compound, space group, functional, result
scandium aluminum gallium oxide ScAl2GaO6, R3, PBE, density 4.452 g/cm³; mean distance to the nearest neighbour 1.928 Å; lattice constant a 5.032 Å; lattice constant c 13.50 Å; mean distance from Al to its 6 nearest neighbours 1.955 Å; mean distance from Sc to its 6 nearest neighbours 2.120 Å
HfSnSi2O8, I-4m2, PBE, density 6.046 g/cm³; mean distance to the nearest neighbour 1.724 Å; lattice constant a 6.608 Å; lattice constant c 6.055 Å; mean distance from Hf to its 8 nearest neighbours 2.190 Å; mean distance from Sn to its 8 nearest neighbours 2.214 Å
SnPb3Ge2Si2, Fmm2, LDA, density 6.816 g/cm³; mean distance to the nearest neighbour 2.533 Å; lattice constant a 7.785 Å; lattice constant b 8.873 Å; lattice constant c 13.29 Å; mean distance from Sn to its 4 nearest neighbours 2.771 Å
Ti2Cl3I2Br, Pm, PBE+D3(BJ), density 3.905 g/cm³; mean distance to the nearest neighbour 2.513 Å; lattice constant a 6.354 Å; lattice constant b 5.891 Å; lattice constant c 6.860 Å; β of the conventional cell 117.5 °